Simulation summary

LDA predicts that Hf$_{3}$ZrS$_{8}$ [P2/m] (remark: doubtful: it includes the strain energy of another functional's geometry) has a ΔE$_{f}$ of -1.6 eV/atom.

GFN1-xTB (tight binding) predicts that W4S3Se5 [P3m1] (+2.4% biaxial strain in the (0001) plane, other dimensions held) (remark: doubtful: it relaxed to a cell whose proportions differ from the given one's by over 8%) has a total energy per atom referenced to zero strain of 13.59 meV per atom and a mean biaxial stress (tension positive) of 4.783 GPa.

LDA predicts that Ba$_{2}$ScZrO$_{6}$ [Fm$\bar{3}$m] has a ΔE$_{f}$ of -3.4 eV/atom.

PBEsol on HSE06 bands+SOC predicts that YPdAs [F$\bar{4}$3m] has an orientation-averaged electron mobility at 300 K of 97.73 cm²/(V s) and a direction-averaged hole drift mobility at 300 K of 1278 cm²/(V s).

Experimentally, MoB2 (R-3m) has a = 3.015, c = 20.971 Å and a density of 7.12 g/cm³ (rhomb). r2SCAN gives β-molybdenum diboride a cell parameter a of 3.012 angstrom, a c-axis length of 20.88 angstrom, a density ρ of 7.137 g/cm3, a ⟨d$_{NN}$⟩ of 1.933 angstrom, a minimum first-shell distance around B of 1.740 angstrom and a longest B bond length in the first coordination shell of 1.847 angstrom.

PBEsol gives HfZrGe$_{2}$O$_{8}$ [I$\bar{4}$] (remark: without LO-TO splitting) a top zone-centre optical mode of 768 cm-1.

r2SCAN+rVV10 gives Mo$_{4}$STe$_{7}$ [P3m1] (-3% [0001] uniaxial strain) a cell parameter a of 3.503 angstrom, a c-axis length of 27.07 angstrom, a density ρ of 7.558 g/cm3, a ⟨d$_{NN}$⟩ of 2.670 angstrom, a minimum first-shell distance around S of 2.467 angstrom and a longest S bond length in the first coordination shell of 2.467 angstrom.

r2SCAN gives HfMo$_{2}$Si$_{2}$C$_{5}$ [P3m1] (constrained to the TiMo$_{2}$Si$_{2}$C$_{5}$ lattice) a ⟨d$_{NN}$⟩ of 1.930 angstrom and an average nearest-neighbor distance at the 4-coordinate Hf site of 2.091 angstrom.